Ga7AsSb6 (I-4m2) was studied in HSE, where its conduction-band effective mass equals 0.04 m₀.
Within SCAN+rVV10, PbCd₃Te₄ (R3m) is found to have a conduction-band effective mass of 0.17 m₀.
Within r2SCAN+D3(BJ), SrBi2O4 (C2/m) (-1% biaxial strain in the (100) plane) is found to have a conduction-band effective mass of 0.47 m₀.
CB₄Cl₆O (R3m) (external pressure of 1 GPa) was studied in rev-vdW-DF2, where its conduction-band effective mass equals 2.91 m₀.
FrK₂NbO₄ (I4̄2m) (under +3% shear between [110] and [001]) was studied in r²SCAN, where its conduction-band effective mass equals 0.52 m₀.
Zn₄GaAlO₇ (P6₃/mmc) (with the lattice vectors of Zn₄InAlO₇) was studied in GGA-PBEsol, where its conduction-band effective mass equals 0.21 m₀.
CdBi₂S₄ (R3̄m) (uniaxial strain ∥ [11̄00]: +0.75%) was studied in PBEsol+D3(BJ), where its conduction-band effective mass equals 0.17 m₀.
wurtzite MgTe was studied in r2SCAN+rVV10, where its conduction-band effective mass equals 0.19 m₀.